Computed values

With r²SCAN, we obtain for La$_{3}$AuO$_{6}$ (space group P2/m, monoclinic) a n(La 5d) per atom summed over filled states of 1.2, a centroid of the occupied La 5d PDOS (E$_{VBM}$ = 0) of -2.27 eV, a n(La 4f) per atom summed over filled states of 0.2, a centroid of the occupied La 4f PDOS (E$_{VBM}$ = 0) of -1.34 eV, a n(Au 5d) per atom summed over filled states of 8.7 and a centroid of the occupied Au 5d PDOS (E$_{VBM}$ = 0) of -3.95 eV. With r2SCAN+U+rVV10, we obtain for Mn$_{7}$Sb$_{10}$O$_{18}$Br$_{8}$ (space group P$\bar{1}$, triclinic) a n(O 2p) per atom summed over filled states of 5.1, a centroid of the occupied O 2p PDOS (E$_{VBM}$ = 0) of -3.98 eV, a n(Br 4p) per atom summed over filled states of 5.6 and a centroid of the occupied Br 4p PDOS (E$_{VBM}$ = 0) of -2.41 eV. With r²SCAN, we obtain for Ba$_{5}$Ga$_{2}$Sn (space group I4/mcm, tetragonal) a n(Sn 5s) per atom summed over filled states of 1.7, a barycentre of the filled part of the Sn 5s band referenced to the Fermi energy of -6.42 eV, a n(Sn 5p) per atom summed over filled states of 4.3 and a barycentre of the filled part of the Sn 5p band referenced to the Fermi energy of -1.07 eV. With r²SCAN, we obtain for Hf$_{2}$ZrRu (space group P4/mmm, tetragonal) a n(Hf 5d) per atom summed over filled states of 2.9, a barycentre of the filled part of the Hf 5d band referenced to the Fermi energy of -2.08 eV, a n(Zr 4d) per atom summed over filled states of 3.2, a barycentre of the filled part of the Zr 4d band referenced to the Fermi energy of -1.18 eV, a n(Ru 4d) per atom summed over filled states of 7.4 and a barycentre of the filled part of the Ru 4d band referenced to the Fermi energy of -2.74 eV. With r²SCAN, we obtain for RaVN2 (space group Cmce) a n(V 3d) per atom summed over filled states of 3.3, a centroid of the occupied V 3d PDOS (E$_{VBM}$ = 0) of -3.77 eV, a n(N 2p) per atom summed over filled states of 4.2 and a centroid of the occupied N 2p PDOS (E$_{VBM}$ = 0) of -4.15 eV. Calculations on Ba$_{2}$Sr$_{4}$Bi$_{3}$F$_{2}$ (space group I4/mmm, tetragonal) with r2SCAN+rVV10 yield a n(Ba 5p) per atom summed over filled states of 6.0, a barycentre of the filled part of the Ba 5p band referenced to the Fermi energy of -14.95 eV, a n(Bi 6s) per atom summed over filled states of 1.8, a barycentre of the filled part of the Bi 6s band referenced to the Fermi energy of -11.20 eV, a n(Bi 6p) per atom summed over filled states of 4.9 and a barycentre of the filled part of the Bi 6p band referenced to the Fermi energy of -2.69 eV. Calculations on Na$_{3}$Mn$_{2}$Te$_{4}$ (space group C2/c, monoclinic) with r2SCAN+rVV10 yield a n(Mn 3d) per atom summed over filled states of 5.4, a barycentre of the filled part of the Mn 3d band referenced to the Fermi energy of -3.13 eV, a n(Te 5s) per atom summed over filled states of 1.8, a barycentre of the filled part of the Te 5s band referenced to the Fermi energy of -10.65 eV, a n(Te 5p) per atom summed over filled states of 5.0 and a barycentre of the filled part of the Te 5p band referenced to the Fermi energy of -2.09 eV. With r²SCAN, we obtain for ZnInGa$_{5}$ (space group P4/mmm, tetragonal) a n(Ga 4s) per atom summed over filled states of 1.2, a barycentre of the filled part of the Ga 4s band referenced to the Fermi energy of -5.67 eV, a n(Ga 4p) per atom summed over filled states of 2.0 and a barycentre of the filled part of the Ga 4p band referenced to the Fermi energy of -4.21 eV. With r2SCAN+rVV10, we obtain for C$_{3}$H$_{4}$KN$_{7}$O (space group P2$_{1}$, monoclinic) a n(K 3p) per atom summed over filled states of 6.0, a centroid of the occupied K 3p PDOS (E$_{VBM}$ = 0) of -11.17 eV, a n(C 2p) per atom summed over filled states of 2.4, a centroid of the occupied C 2p PDOS (E$_{VBM}$ = 0) of -5.56 eV, a n(O 2p) per atom summed over filled states of 5.1 and a centroid of the occupied O 2p PDOS (E$_{VBM}$ = 0) of -3.13 eV. With r²SCAN, we obtain for LaIr$_{3}$P$_{2}$ (space group C2/m, monoclinic) a n(P 3p) per atom summed over filled states of 3.4 and a barycentre of the filled part of the P 3p band referenced to the Fermi energy of -5.53 eV. Calculations on RbCO$_{3}$ (space group C2/c, monoclinic) with r²SCAN yield a n(Rb 4p) per atom summed over filled states of 6.0, a centroid of the occupied Rb 4p PDOS (E$_{VBM}$ = 0) of -8.33 eV, a n(C 2p) per atom summed over filled states of 1.4, a centroid of the occupied C 2p PDOS (E$_{VBM}$ = 0) of -5.32 eV, a n(O 2p) per atom summed over filled states of 4.6 and a centroid of the occupied O 2p PDOS (E$_{VBM}$ = 0) of -2.76 eV. With r2SCAN+U, we obtain for LiFeMoO$_{4}$Cl (space group P2$_{1}$/m, monoclinic) a n(Cl 3p) per atom summed over filled states of 5.7 and a centroid of the occupied Cl 3p PDOS (E$_{VBM}$ = 0) of -2.79 eV.